{"compound": "CaK2MgSb2", "space_group": "Ibam", "method": "PBE", "density [g/cm³]": 2.96, "energy above competing phases [meV/atom]": 7, "cohesive energy [eV/atom]": 2.45}
{"compound": "LaUS3", "space_group": "Pnma", "method": "r2SCAN", "remark": "the magnetic order is undecided", "largest atomic moment [μB]": 2.44, "magnetisation [T]": 0.00, "size of the spin polarisation at Fermi level [%]": 0.0, "lead of parallel spins over the best other order [meV per magnetic atom]": -4}